First-principles data

Within r²SCAN+rVV10, Na7InCl8 (space group P4/mmm, No. 123) is found to have a net spin moment of 0.00 μB/atom. Nb2N3 (space group P42/nmc) was studied in DFT-r2SCAN, where its net spin moment equals 0.00 μB/atom.